We ran r2SCAN meta-GGA on CaSb (P6₃/mmc, hexagonal) and found that its cell volume per atom is 32.5 Å³/atom.

When antifluorite lithium oxide is calculated with an optimally tuned hybrid (PBE-based), the calculated difference between the minimum direct gap and the fundamental gap with the optimally tuned hybrid functional is 0.54 eV, the tuned fraction of short-range exact exchange is 34.8 % and the Wannier function spread (tuning orbital) is 0.93 Å².